3C-SiC, Cd substitutional on Si (CdSi), defect charge -2, concentration 1e20 cm⁻³, carrier-phonon scattering not included by PBEsol (partly with r2SCAN force constants) + T-matrix and Boltzmann transport (remark: the same calculation in r2SCAN missed its lab check on dopants that give free carriers; may not be converged in the phonon mesh; from a small supercell, whose images affect the defect strongly) -> lattice thermal conductivity κL at room temperature in the mass-only approximation for defect scattering 199 W m-1 K-1
perovskite KTaO3, (001) film at -1% biaxial strain, space group P4mm, pseudocubic axes a ≤ b by DFT (LDA) (remark: the same calculation in PBEsol on the r2SCAN+rVV10 structure missed its lab check) -> electronic contribution to the permittivity along a 5.43, high-frequency dielectric constant along b 5.43, optical permittivity ε∞ along c 5.43
α-cristobalite SiO2(101) with 4.9 single silanols per nm², band of the Si-H stretch of SiH3 bonded to O (the higher in wavenumber of 2 such; 2 modes per cell) at the reacting site before the step O-SiH3* + H2O → O-SiH2(OH)* + H2 (earlier: SiH3(NiPr2) binds at O-H and loses NiPr2 as HNiPr2), 1.6 nm² cell by rev-vdW-DF2 (remark: not checked against measurements) -> IR band intensity per simulation cell (electric field along the surface normal) 35 km/mol
F-terminated bixbyite In2O3(111) (3.4 F nm⁻²), reaction In(hfac)* + 2 F* → In vacancy + InF2(hfac)(g) at a top In atom (originally bonded to 3 O and 3 F), 1.78 nm² supercell by HSE06-D3(BJ)//r2SCAN+rVV10 (remark: not checked against measurements; a state may be metastable) -> energy cost of releasing the etch product from the surface into the gas phase 5.44 eV
gaseous TaH4⁻, triplet, anion of: tantalum tetrahydride by PBE0-D3(BJ)//ωB97X-D3(BJ) (remark: the singlet is spin-contaminated, so the true gap is probably about twice this) -> relative electronic energy of the singlet (triplet = 0) 0.34 eV
H2O adsorbed on hydroxylated monoclinic HfO2(001), with 7.6 bridging OH per nm², coverage 0.95 per nm², intact by HSE06-D3//r2SCAN+rVV10 (remark: not checked against measurements) -> ΔE_ads (negative means binding) -0.88 eV
gas-phase reaction Sc(iPr)3 → Sc(iPr)2 + iPr by PBE0-D3(BJ) (remark: not checked against measurements) -> ΔH_diss(298 K) of the bond 253.1 kJ mol⁻¹, entropy of reaction, ΔS_rxn (T = 298 K, P = 1 bar) 195 J/(mol K)
F⁻-induced scission of the Ge-H bond of Ge(GeH3)F2-H (a Ge model cluster) in water, explicit solvation by 3 further H2O, 1 mol dm⁻³ etchant, by an associative mechanism by LC-ωPBE-D3(BJ)/SMD//B3LYP-D4 (remark: this method missed its lab check; the change with temperature is unreliable; ωB97M-V's barriers for Ge and SiGe are far above those from measured etch rates) -> log10 of the per-bond transition state theory rate in s⁻¹ at 80 °C in 1 M etchant -10.9
amorphous In-Zn oxide (In:Zn = 1:3), O atom (bonded to 2 In and 2 Zn; 2.63 Å from the defect) at an O vacancy holding one H (charge +1; as H on metal; the missing O was bonded to 1 In and 3 Zn; nearest metals Zn at 1.9 Å, In at 2.1 Å, Zn at 2.3 Å, Zn at 2.8 Å and Zn at 3.2 Å) by LAK on r2SCAN geometries (remark: such values missed their lab check; a learned potential made the glass) -> C_Q(¹⁷O) -1.81 MHz
N2* on the Mo/N-terminated β-Mo2N(001) surface by rev-vdW-DF2 -> shortest N–Mo bond length between adsorbate and surface 2.08 Å, adsorbate N–N bond length 1.32 Å
amorphous SiOCN with 11% H (modelled as Si40O40N18C10H14), one H2 molecule, at one cell's bottleneck, in a ring of 11 Si, 5 N and 6 O atoms, centred 1.84 Å from the nearest atom of the undisturbed glass, closest contact H to H 1.86 Å by r2SCAN+rVV10 (remark: not checked against measurements; the glass is a bond-switching model; one of the path's saddles is unconfirmed, so the barrier may be too low) -> bottleneck energy of the easiest permeation path through the glass, relative to the permeant in vacuum 0.00 eV, migration energy Em (deepest site to the peak of the lowest-barrier path across the glass) 0.13 eV, ΔE_ZPE for the barrier to permeation 0.09 eV
amorphous InGaZnO4 generated with a cooling rate of 270 K/ps, O atom (of a hydroxyl; neighbours Zn at 2.08 Å (which has 5 O), Zn at 2.11 Å (4 O), In at 2.19 Å (5 O); H at 0.975 Å; 0.98 Å from the defect) at interstitial H (charge +1; as a hydroxyl; nearest metals Zn at 2.5 Å, Zn at 2.5 Å, In at 2.7 Å, Ga at 3.0 Å and Ga at 3.0 Å), broadening width 1 eV, energies corrected to reproduce the experimental peak in ZnO by LAK with a full core hole on r2SCAN geometries (remark: such values missed their lab check; a learned potential made the glass) -> oxygen K-edge photoabsorption onset (defined by σ reaching 0.25 Mb) 533.68 eV, intensity-weighted mean energy of the O K-edge absorption (528–548 eV) 539.13 eV, O K-edge XANES peak energy (peak 1 of 3) 535.8 eV, E_peak (O K-edge XAS, 2nd of 3 peaks) 539.2 eV, E_peak (O K-edge absorption, peak 3 of 3) 542.3 eV
gaseous ZrCl(NH2), name: amidochlorozirconium by B2GP-PLYP-D3(BJ)//ωB97X-D3(BJ) (remark: the singlet is spin-contaminated, so the true gap may differ much; a ground state's spin is unsure) -> relative electronic energy of the singlet (triplet = 0) 0.09 eV
Ti(N(CH3)2)3 adsorbed on N/Ti-terminated TiN(100) by RPBE//rev-vdW-DF2 (remark: the same calculation in rev-vdW-DF2 missed its lab check) -> E_f (vs. Ti(s), CH4(g), NH3(g), H2(g)) 5.86 eV
diamond cubic Si [Fd-3m], Ir on Si's site, in the growth that favours it most, with chemical potentials relative to the elements of -1.78 eV for Ir and 0 eV for Si by r2SCAN with HSE06 band edges (remark: not converged with the cell's size; not checked against measurements) -> formation energy (charge -1, Fermi level at VBM) 3.37 eV
gas-phase dissociative ionization e⁻ + Cu(OH)(Me-amd) → Cu(OH)⁺ + Me-amd + 2 e⁻, Me-amd: N,N'-dimethylacetamidinato by PBE0-D3(BJ)//ωB97X-D3(BJ) (remark: not checked against measurements) -> minimum energy thermochemically required for the reaction at 0 K 11.91 eV